Simulation summary

Compound & Symmetry & System & Theory & Remark & Result \\
\hline
Si(100)-p(2×2) (clean, buckled dimers) & - & band of the symmetric C-H stretch of CH3 bonded to N (the lower in wavenumber of 2 such; 3 modes per cell) at the reacting site after the step Hf(NEtMe)4 → Hf(NEtMe)3* + NEtMe*, 1.2 nm² cell & r²SCAN+rVV10 & not checked against measurements; this method's intensities are noisy on Si and Ge, and weak ones by twofold or more; the product may have lower forms & IR intensity per cell with the field normal to the surface 33 km/mol \\
gaseous SnH2Et2 & - & name: diethyldihydridotin & ωB97M-V//ωB97X-D3(BJ) & not checked against measurements & VIE 9.42 eV; adiabatic ionization energy 8.51 eV \\
gas-phase dissociation HfCl3(NMe2) → HfCl2(NMe2) + Cl & - & - & PBE0-D3(BJ)//ωB97X-D3(BJ) & not checked against measurements & bond strength (BDE, 0 K) 5.24 eV \\
tetragonal CaAl$_{4}$ & I4/mmm & stoichiometric crystal & PBEsol + transition-state theory with r²SCAN vibrations & the same calculation in r2SCAN missed its lab check on diffusion in compounds; a lower path may exist & E$_{a}$ of Ca net-transport diffusivity (not tracer) at 300 °C, ⊥ c 3.30 eV; log10 of the mass-transport (not tracer) diffusion coefficient of Ca in cm²/s at 100 °C in the basal plane -43.5; log10 of the mass-transport (not tracer) diffusion coefficient of Ca in cm²/s at 300 °C in the basal plane -28.9; log10 of the mass-transport (not tracer) diffusion coefficient of Ca in cm²/s at 400 °C in the basal plane -24.5 \\
AlN(0001), with three F for every four top Al atoms & - & Al atom (in AlCl2; bonded to 2 Cl, and to 2 F of the surface) of reacted AlCl3 (split into AlCl2 (on Al and F) and Cl (on Al)), coverage 1.00 per nm² & PBEsol ΔSCF on r²SCAN+rVV10 geometries & its lab check passed, but had no case like this; the slab has an unscreened polarization field; the slab's own field lowers the top's lines by roughly 0.55 eV against the substrate's; its calibration, in a metal, may not carry over; other products may be lower & Al 2p3/2 core ionization energy (relative to the vacuum level of the surface with no adsorbate, calibrated using one experimental peak) 82.28 eV \\
the gas-phase dissociation MoO2Br⁺ → MoO2⁺ + Br & - & - & ωB97M-V//ωB97X-D3(BJ) & not checked against measurements & dissociation energy (T = 0 K) 3.14 eV \\
Ge on In's site beside a vacancy of Se in free-standing monolayer InSe & - & - & dielectric-dependent range-separated hybrid r²SCAN & - & favoured charge state q for E$_{F}$ in the middle of the gap 0.00 e; highest thermodynamically stable charge state 1 e; lowest thermodynamically stable charge state -1 e \\
otherwise adsorbate-free GaN(10$\bar{1}$0) surface & - & reaction In(CH3)3(g) + NH2* → NH(In(CH3)2)* + CH4(g) (exchange with a surface group; the two bonds swap partners) at a surface Ga atom, a neighbouring N bears H, 1.32 nm² cell & transition-state theory on HSE06-D3(BJ)//r²SCAN+rVV10 & not checked against measurements; a lower path may exist; other bonds change too & log10 r (r in s⁻¹ per free site), from the gas phase at 1 Torr and 700 °C -0.9; log10 r (r in s⁻¹ per free site), from the gas phase at 1 Torr and 900 °C -0.9; log10 r (r in s⁻¹ per free site), from the gas phase at 1 Torr and 1100 °C -0.8 \\
hexagonal NbN & P$\bar{6}$m2 & Cu diffusion by exchange with a vacancy, on N's site, paired with a vacancy of N & optB86b-vdW on r²SCAN geometries & the same calculation in r2SCAN missed its lab check & diffusion activation energy at constant vacancy concentration 1.95 eV \\
monoclinic ordered In$_{0.125}$Al$_{0.875}$N & Cm & Bi atom occupying an Al lattice site, an ordered alloy, on the 2a site with 4 N neighbours at a mean 1.91 Å & DD-RSH-CAM & - & maximum stable charge state, q$_{max}$ 2 e \\
cubic W & Im$\bar{3}$m & in uniaxial strain normal to (110), lateral lattice held & RPBE & - & true stress σ at a tensile strain of 18% 45.8 GPa; true stress σ at a tensile strain of 21% 48.1 GPa \\
zinc-blende CdTe & F-43m & Cu on Cd's site, with the pure elements as reservoirs & HSE06 hybrid DFT & not checked against measurements & ΔH$_{f}$ (E$_{F}$ = E$_{VBM}$ + E$_{g}$/2) 0.97 eV; favored charge state for the Fermi level at the gap center -1 e; E$_{f}$(q = 0, E$_{F}$ = E$_{VBM}$) 1.52 eV; E$_{f}$(q = -1, E$_{F}$ = E$_{VBM}$) 1.76 eV \\
Cl-terminated Si$_{0.5}$Ge$_{0.5}$(100)-(2×1) (one Cl per dimer atom) & - & reaction Cl* + Ge2H6 → H* + GeH2(GeH3)Cl, 1.22 nm² cell, gas at 10 Pa & transition-state theory on optB88-vdW//r²SCAN+rVV10 & r2SCAN+rVV10 missed its lab check on sticking probabilities; a lower path may exist; a lower, reacted state exists; one random arrangement of the alloy & k$_{B}$ T² d ln k/dT for the reaction from the adsorbed state at 250 °C 1.23 eV; log10 of the forward rate constant from the adsorbed state (s⁻¹) at 250 °C -0.3; log k$_{b}$ (base 10, backward reaction, s⁻¹) at 250 °C 3.6; lg of the reactive collision probability at the surface at 250 °C -13.4 \\
gas-phase reaction Ir(C5Me5)(chd) → Ir(C5Me5) + chd & - & chd: 1,3-cyclohexadiene & PBE0-D3(BJ) & not checked against measurements & enthalpy of bond dissociation at 298 K 459.1 kJ/mol; ΔS$_{rxn}$ at 298 K and 1 bar 234 J/(mol K) \\
gas-phase reaction HCl + Si(OCH3)(OSiH3)3 → CH3OH + SiCl(OSiH3)3 & - & second reactant: a molecular model of a methoxy group; surface modeled: silica & transition-state theory with Eckart tunneling on ωB97M-V//ωB97X-D3(BJ) & not checked against measurements & log₁₀[k$_{∞}$(100 °C)/(cm³ molec⁻¹ s⁻¹)] -25.2; log₁₀[k$_{∞}$(200 °C)/(cm³ molec⁻¹ s⁻¹)] -23.0; log₁₀[k$_{∞}$(300 °C)/(cm³ molec⁻¹ s⁻¹)] -21.5; log₁₀[k$_{∞}$(400 °C)/(cm³ molec⁻¹ s⁻¹)] -20.4 \\
monoclinic (P21/c) ZrO2 with Ga on 3.12% of the cation sites and Ta on 3.12% of the cation sites & - & stress-free, one quasi-random Zr30GaTaO64 cell & r2SCAN meta-GGA & not checked against measurements & mean electronic dielectric constant 4.86 \\
Zr-substituted perovskite SrTiO$_{3}$ (5 Zr on Ti sites per 8 formula units) & - & one quasi-random cell, stress-free, space group P1, pseudocubic axes a ≤ b ≤ c & DFT (PBEsol) & not checked against measurements; the cell is polar, so this may be a frozen ferroelectric's response; omits the quantum motion that keeps real SrTiO3 non-polar; includes local shifts around the defects & ionic polarization P$_{ion}$ (nominal charges) 8.8 μC cm⁻² \\
clean Ru(0001) & - & C atom (in C2H6Al; bonded to 3 H and Al) of the adsorbed product of the step AlMe3 → AlMe2* + Me*, coverage 0.99 per nm² & r²SCAN ΔSCF on r²SCAN+rVV10 geometries & its lab check passed, but had no case like this; the product may have lower forms & carbon 1s electron binding energy below the Fermi level after calibration against a single experimental peak 283.38 eV \\
bixbyite-phase In$_{2}$O$_{3}$(111) after hydroxylation, with 3.4 OH/nm² in bridging positions & - & surface O atom (bonded to 3 In, and to Hf of the adsorbate; 0.3 Å below the adsorbate-free surface's top heavy atom) beside the adsorbed product of the step O-H* + Hf(NMe2)4 → O-Hf(NMe2)3* + HNMe2, coverage 0.56 per nm² & r²SCAN+rVV10 & the product may have lower forms & d$_{min}$(O–In) 2.17 Å; distance from O to its farthest bonded In neighbor 2.40 Å; oxygen–hafnium bond distance to the adsorbate 2.04 Å \\
amorphous InGaO_x (In/Ga = 3/1) & - & O atom (bonded to 3 In; 2.40 Å from the defect) at interstitial H (charge -1; as a hydroxyl; nearest metals In at 2.6 Å, Ga at 2.6 Å, In at 2.8 Å, In at 2.8 Å and In at 3.1 Å) & LAK on r²SCAN geometries & such values missed their lab check; a learned potential made the glass; it may ionize in a larger cell; metals trap two of the electrons, and in HSE06 such forms are almost never as stable as charge +1; includes a lasting rearrangement of the glass & ¹⁷O quadrupole coupling C_Q (eQV_zz/h) 4.04 MHz \\
COOH* dissociation to CO$_{2}$* + H* on the Al$_{3}$Sc(111) surface exposing both Al and Sc & - & - & rev-vdW-DF2 & not checked against measurements & surface reaction energy ΔE, each adsorbate in its own cell -0.86 eV \\
the aqueous oxidation of the Si-Ge bond of Si(GeH3)F2-GeH3 (a cluster model of SiGe) by HO2⁻ & - & 3 further explicit waters, etchant at 1 mol/L, multistep oxidation & ωB97M-V/SMD//B3LYP-D4 & this method missed its lab check; the change with temperature is unreliable; another path, with a much lower barrier, may be taken instead; ωB97M-V's barriers for Ge and SiGe are far above those from measured etch rates & largest free energy barrier at 80 °C measured from the reactants or any preceding minimum 32.6 kJ/mol; log10(k$_{Eyring}$/s⁻¹) per bond at 80 °C with 1 mol/L etchant 8.0 \\
gas-phase dissociation InMe2(SiCl3)⁺ → InMe(SiCl3) + CH3⁺ & - & - & ωB97M-V//ωB97X-D3(BJ) & not checked against measurements & dissociation energy (T = 0 K) 4.20 eV \\
hexagonal ZnO & P6$_{3}$mc & (a+c)-type threading dislocation, Burgers vector 1/3⟨11-23⟩, line along [0001], glide plane (1-100), core structure: 5/7 ring, dipole array with cores 18 Å apart & dielectric-dependent r²SCAN hybrid on r²SCAN geometries & the same calculation in r2SCAN missed its lab check; the lowest core is split in two, so its energy depends on the cell; the structures' cores lie at unlike spacings & relative core energy ΔE$_{core}$ (vs the r2SCAN ground-state core) 0.134 eV/Å \\
orthorhombic In$_{9}$Ni$_{4}$Y$_{11}$ & Cmmm & r2SCAN structure, axes c < a < b & r2SCAN meta-GGA & - & G/A (ballistic) across (001) 0.394 ×10¹⁵ S/m²; G/A (ballistic) across (100) 0.190 ×10¹⁵ S/m²; G/A (ballistic) across (010) 0.156 ×10¹⁵ S/m²; G/A (ballistic) across (110) 0.185 ×10¹⁵ S/m²; G/A (ballistic) across (101) 0.388 ×10¹⁵ S/m²; G/A (ballistic) across (011) 0.391 ×10¹⁵ S/m² \\
(21$\bar{3}$0)-plane 180° domain wall of wz-Ga$_{0.870}$Sc$_{0.130}$N & - & an IDB* with a kink every 2½ cells, whose step moves those kinks, one random arrangement of 216 sites & r²SCAN on r²SCAN+rVV10 geometries & not checked against measurements & domain wall energy 295 mJ/m² \\
dissociation of SiHN(C(CH$_{3}$)(NCH$_{3}$))(CH$_{3}$)* into SiN(C(CH$_{3}$)(NCH$_{3}$))(CH$_{3}$)* and H* on Ni/Si-terminated NiSi(111) & - & - & harmonic transition-state theory on RPBE//rev-vdW-DF2 & the surface itself rearranges & log₁₀(k_−1/s⁻¹), reverse step, per site with θ = 1 for each reacting adsorbate, T = 300 °C 1.7 \\
amorphous InGaZnO4 of low density (5.24 g/cm³) & - & O atom (bonded to 2 Ga and 1 Zn; 2.94 Å from the defect) at interstitial H (charge -1; as a hydroxyl; nearest metals Ga at 2.5 Å, Zn at 2.5 Å, In at 2.7 Å, Zn at 3.0 Å and In at 3.1 Å) & HSE06 on r²SCAN geometries & such values missed their lab check; a learned potential made the glass; it may ionize in a larger cell; metals trap two of the electrons, and in HSE06 such forms are almost never as stable as charge +1; includes a lasting rearrangement of the glass & ¹⁷O quadrupole coupling C_Q (eQV_zz/h) -4.95 MHz \\
amorphous In-Ga-Zn-O (In:Ga:Zn = 5:1:3) & - & In atom (bonded to 6 O; 2.72 Å from the defect) at interstitial H (charge -1; as H on metal; nearest metals In at 1.8 Å, Zn at 1.9 Å, In at 2.7 Å, Zn at 2.8 Å and Zn at 3.6 Å) & HSE06 on r²SCAN geometries & such values missed their lab check, which had only other elements; a learned potential made the glass; usually not the lowest form at this charge & ¹¹⁵In NMR quadrupolar coupling parameter C_Q -202 MHz \\
H interstitial near the amorphous HfO$_{2}$/amorphous In$_{2}$O$_{3}$ interface & - & 3.0 Å into the amorphous HfO2 from interface 2, bonded to 1 O at charge +1, bonded to 3 Hf at charge -1 & TASK & one site in one model; one charge is only metastable; not converged with the cell's size; the same calculation in HSE06 missed its lab check & thermodynamic charge-state transition energy (+1/-1) measured from the valence band top of amorphous In$_{2}$O$_{3}$ 3.02 eV \\
gas-phase dissociation RhCp(CO)(PH3) → RhCp(CO) + PH3 & - & - & B2GP-PLYP-D3(BJ)//ωB97X-D3(BJ) & not checked against measurements; a ground state's spin is unsure & bond strength (BDE, 0 K) 2.28 eV \\
single gas-phase pair of neutral Si and Ge atoms & - & lowest electronic state found, spin-unrestricted & scalar-relativistic MP2 & unlike r2SCAN's & excess of α over β electrons at an interatomic distance of 0.4 Å 0.00; excess of α over β electrons at an interatomic distance of 1.8 Å 0.00 \\